According to PBE+D3(BJ), a freestanding sheet of 2H-SnS$_{2}$ (layer count 2) has an ionization potential of 6.74 eV. Experiment gives SnS2 (P-3m1) an ionisation energy of 6.44 eV (single crystal, 300 K, slight surface contamination, possible band bending, XPS).